{"compound": "Rb3In2P3", "space_group": "P-62m", "system": "element: In", "method": "r²SCAN+rVV10", "field gradient Vzz at In [10²¹ V/m²]": 28.51, "asymmetry η of the gradient at In": 0.00, "quadrupole coupling of ¹¹⁵In [MHz]": 532.16, "frequency of ¹¹⁵In's highest NQR line [MHz]": 88.69}